DFT results

Ga2Al3BN6 (R3); HSE12s; calculated minimum direct band gap 4.936 eV
Ba2O8P2Sr (R-3m); HSE06; calculated minimum direct band gap 7.239 eV; hole effective mass mh* harmonically averaged over directions 2.235 m_0
Ca2GeO4 (I4/mmm), at 16 GPa; r2SCANh; calculated minimum direct band gap 6.452 eV
AgC4CuN6 (Amm2); r2SCAN0; calculated minimum direct band gap 4.730 eV